r²SCAN (VASP) run on SiC (space group P63mc), Pb on Si's site at the triple Shockley stacking fault (5,3) on (0001), 4H polytype, Zhdanov numbers counted towards the Si face, charge 0 finished: net atomic charge of Pb from Bader analysis, site nearest the fault plane = 1.1 e, closest lead–carbon contact at the position nearest the plane of the fault = 2.147 Å, off-center displacement of Pb at the site closest to the fault plane = 0.00 Å, Bader charge of Pb far from the fault = 1.1 e, shortest Pb–C bond length far from the fault = 2.150 Å, off-site shift Δr(Pb) at a site remote from the fault = 0.01 Å
r²SCAN run on Ir (space group Fm-3m), Pb on Ir's site at the intrinsic stacking fault on (111) finished: net atomic charge of Pb from Bader analysis, site nearest the fault plane = 0.82 e, dNN(Pb), site closest to fault plane = 2.786 Å, Bader charge of Pb far from the fault = 0.82 e, nearest-neighbor distance of Pb far from the fault = 2.778 Å, defect relaxation volume away from the fault, in the bulk-like region = 7.5 Å3
r²SCAN run on Pb interstitial in a-Al2O3, in the +1 charge state, mean over the most stable site of each cell (remark: a learned potential made the glass) finished: Bader charge of Pb = 0.76 e, total magnetic moment = 1 μB
r²SCAN run on Si (space group Fd-3m, no. 227), cleavage through a sheet of Pb on Si sites in the (111) plane, Pb at the cleaved surface after relaxation, Pb areal density 1.95 nm⁻², i.e. 1 per 4 in-plane primitive cells, uncharged cell, interlayer spacing 2.36 Å at the cut finished: Bader charge on Pb = 0.26 e, minimum Pb-Si distance = 2.709 Å, vertical position of Pb with respect to the outermost host atom (positive outward) = 1.24 Å
r²SCAN+rVV10 run on one Pb atom on freestanding graphene containing a 55-77 Stone-Wales defect, where the adatom comes to rest finished: Bader charge of Pb = 0.72 e, Hirshfeld spin population of Pb, N↑ − N↓ = 0.00 μB, total magnetic moment = 0 μB, shortest Pb-C distance = 2.39 Å
r²SCAN run on Cu (space group Fm-3m, no. 225), cleavage through a sheet of Pb on Cu sites in the (111) plane, 4.52 Pb atoms/nm² (1 per 4 primitive in-plane cells), charge-neutral supercell, cleavage plane between atomic layers 2.06 Å apart, Pb in the crystal prior to cleavage finished: Bader charge on Pb = 0.14 e, minimum Pb-Cu distance = 2.527 Å, sheet-normal dilatation = 0.40 Å
r²SCAN run on Pb interstitial in a-InGaZnO4, in the +2 charge state, mean over the most stable site of each cell (remark: a learned potential made the glass) finished: Bader charge of Pb = 1.43 e, total magnetic moment = 0 μB
r²SCAN run on an extra Pb atom in hydrogenated amorphous silicon carbonitride (SiCN:H) with 39% H, charge +2, mean over cells' lowest sites (remark: the glass is a bond-switching model) finished: Bader charge of Pb = 1.19 e, total magnetic moment = 0 μB